Calculated properties

* YAu₄ (C2/m), Ag(Au) defect, 1/24 substitution: hybrid DFT (HSE06) substitution energy 0.30 eV
* Mg₂AgF₅ (Cmcm), Cl(F) defect (site 3 of 3), 1/30 substitution: DFT (r2SCAN) substitution energy 2.55 eV
* Ga₄AlN₃P₂ (C2), Si(Ga) defect (4-fold site), 1/12 substitution: DFT (r2SCAN) substitution energy 0.79 eV
* RhPt₃ (P4/mmm), Pd(Pt) defect (site 1 of 2), 1-in-24 doping, with +2.4% equibiaxial strain parallel to (001): DFT-PBEsol substitution energy 0.04 eV
* delafossite YCuO2 (R-3m), P substituting for O, 1 in 26: hybrid DFT (HSE06) substitution energy 6.33 eV
* CeIrAlH₂ (P6₃/mmc), F(H) defect, 1/12 substitution: DFT (r2SCAN) (remark: doubtful: it includes the strain energy of another functional's geometry) substitution energy -2.71 eV
* Ag2TcBr6, Zn substituting for Ag in a sheet, 1 in 8: DFT-PBEsol substitution energy -1.37 eV
* Pd₃B (Pnma), Co(Pd) defect (14-fold site), 1/24 substitution: DFT-PBEsol substitution energy 0.97 eV
* rhombohedral LaAlO₃, Sn(Al) defect, 1/8 substitution: DFT (r2SCAN) (remark: doubtful) substitution energy 7.63 eV
* Sc₂CuSi₃ (Fmmm), Y(Sc) defect (next to 2 Cu and 10 Si), 1/12 substitution: hybrid DFT (HSE06) (remark: doubtful: it includes the strain energy of another functional's geometry) substitution energy -0.34 eV
* Mg2WRh3 (P4/mmm), Au substituting for Rh (next to 8 Mg and 4 Rh), 1 in 12: hybrid DFT (HSE06) substitution energy -0.16 eV
* Mg₃BN₃ (P4/mmm), Sn(B) defect, 1/4 substitution: DFT (r2SCAN) substitution energy 6.25 eV
* AgInSe₂ (R-3m), Be(In) defect, 1/7 substitution: DFT (r2SCAN) substitution energy 0.97 eV
* ordered Cd₀.₅Zn₀.₅O (P2), Y(Zn) defect (site 2 of 2), 1/6 substitution: DFT (r2SCAN) substitution energy -4.22 eV
* Pd5Al3 (Pbam), Ni substituting for Al (8-fold site), 1 in 12: r2SCAN+rVV10 substitution energy 1.73 eV
* thortveitite-type Sc2Ge2O7 (C2/m), Re substituting for Ge, 1 in 6: r2SCAN+D3(BJ) (remark: doubtful: it includes the strain energy of another functional's geometry) substitution energy 3.31 eV
* β-TaNO (P21/c), Pt substituting for Ta, 1 in 8: DFT (r2SCAN) substitution energy 8.96 eV
* Y4Ag3Zn (P4/mmm), Ga substituting for Zn, 1 in 4: r2SCAN+SOC (remark: doubtful: it includes the strain energy of another functional's geometry) substitution energy -0.58 eV
* A15 Nb3Ge (Pm-3n), Fe substituting for Nb, 1 in 24: MACE-MPA-0 (machine-learned potential) substitution energy 0.56 eV
* Ca₃SiO (Imma), K(Ca) defect (11-fold site), 1/18 substitution: hybrid DFT (HSE06) substitution energy 2.24 eV
* Au₂Sn₂Sb (Cmc2₁), Cd(Sn) defect (next to 3 Au and 1 Sb), 1/12 substitution: DFT (r2SCAN) substitution energy -0.31 eV
* WAl₃ (Pmm2), Ta(W) defect, 1/8 substitution: DFT (r2SCAN) substitution energy -0.37 eV
* PdSe2 (Pbca), Ir substituting for Pd, 1 in 8: PET-MAD-S 1.6 (machine-learned potential) substitution energy 0.07 eV
* Ba₂Nb₅O₉ (P4/mmm), Sc(Nb) defect (5-fold site), 1/10 substitution: DFT-PBEsol substitution energy -1.91 eV